First-principles data

Task: estimate the r²SCAN+rVV10 result for C12H14I6N2 (P-1).
Answer: CBM effective mass 4.80 mₑ

Q: What does r²SCAN+rVV10 give for HfSnO3 (R-3)?
A: The CBM effective mass is 1.10 mₑ.

Q: What does r²SCAN give for LiNbAs2O6 (C2)?
A: The CBM effective mass is 4.20 mₑ.

Task: estimate the r²SCAN+U+rVV10 result for C2H9MnNO7P2 (Cc).
Answer: CBM effective mass 0.71 mₑ

Task: estimate the r²SCAN+rVV10 result for C11H7Br2N5O6 (P-1).
Answer: CBM effective mass 9.00 mₑ

Task: estimate the r²SCAN+rVV10 result for LaI2Br (Cmcm).
Answer: CBM effective mass 1.90 mₑ

Task: estimate the r²SCAN result for Li3OsO4 (P2/c).
Answer: CBM effective mass 11.00 mₑ

Task: estimate the r²SCAN+rVV10 result for Ge4As2Te7 (R-3m).
Answer: CBM effective mass 0.16 mₑ

Task: estimate the r²SCAN result for MgHg(SeO4)2 (C2/m).
Answer: CBM effective mass 0.49 mₑ

Q: What does r²SCAN give for CsAgC2 (P42/mmc)?
A: The CBM effective mass is 0.47 mₑ.

Q: What does r²SCAN+rVV10 give for C13H17N7O (P-1)?
A: The CBM effective mass is 8.00 mₑ.

Task: estimate the r²SCAN+rVV10 result for Ac4SeS5 (Immm).
Answer: CBM effective mass 0.49 mₑ

Task: estimate the r²SCAN+U+rVV10 result for TlCoAsCl6 (P312).
Answer: CBM effective mass 16.00 mₑ

Q: What does r²SCAN+rVV10 give for RbAgZrCl6 (P-31c)?
A: The CBM effective mass is 6.10 mₑ.

Task: estimate the r²SCAN+rVV10 result for BaLaAuTeS2 (Cmcm).
Answer: CBM effective mass 0.87 mₑ

Task: estimate the r²SCAN result for NaMgRhF6 (P-31c).
Answer: CBM effective mass 26.00 mₑ

Task: estimate the r²SCAN+U result for KUSiO5 (C2/c).
Answer: CBM effective mass 4.90 mₑ

Q: What does r²SCAN+U give for Sr6MgW4O18 (P1)?
A: The CBM effective mass is 23.00 mₑ.

Q: What does r²SCAN+rVV10 give for Fr4HgSb2 (R-3m)?
A: The CBM effective mass is 0.24 mₑ.

Q: What does r²SCAN+U+rVV10 give for NaLiCoCl4 (C2)?
A: The CBM effective mass is 35.00 mₑ.

Task: estimate the r²SCAN+U result for Rb3FeO3 (C2/m).
Answer: CBM effective mass 0.67 mₑ

Q: What does r²SCAN+rVV10 give for Mo3Te2Se4 (P3m1)?
A: The CBM effective mass is 0.75 mₑ.

Task: estimate the r²SCAN+rVV10 result for Cs2SiSeS2 (C2/m).
Answer: CBM effective mass 1.60 mₑ

Q: What does r²SCAN+rVV10 give for MnSbO2At (P21/m)?
A: The CBM effective mass is 0.83 mₑ.